Simulation summary

At the ωB97X-D3(BJ) level, Rh(acac)(COD) + SiH$_{2}$I$_{2}$ → Rh(COD)I + SiH$_{2}$IOC(CH$_{3}$)(CHC(CH$_{3}$)(O)) (gas phase) (acac: acetylacetonate, cod: 1,5-cyclooctadiene) shows a bond length r(Rh–O) (reactant 1, reacting bond) of 2.05 Å, a Rh–O Mayer bond order in the first reactant (reacting bond) of 0.70, a q(Rh) (Hirshfeld, reactant 1) of 0.34 e, a length of the reacting Si–I bond in the second reactant of 2.41 Å, a Mayer bond order of the second reactant's reacting silicon–iodine bond of 1.18 and a net atomic charge of Si in the second reactant from Hirshfeld analysis of 0.24 e.